Simulation summary

Task: estimate the r2SCAN result for CoGe2La [Cmcm].
Answer: n(La 5d) per atom summed over filled states 2.2, occupied La 5d band center relative to the Fermi level -2.66 eV, n(La 4f) per atom summed over filled states 0.2, occupied La 4f band center relative to the Fermi level -1.64 eV, n(Co 3d) per atom summed over filled states 7.9 and occupied Co 3d band center relative to the Fermi level -1.67 eV

Q: What does r2SCAN+rVV10 give for C16H32N4O8S2 [P-1]?
A: The EFG tensor eigenvalue Vzz for S is 0.43 ×10²¹ V/m², the η of the EFG at S is 0.77, the magnitude of CQ(S) is 0.725 MHz and the position of the highest-frequency peak in the sulfur NQR spectrum is 0.397 MHz.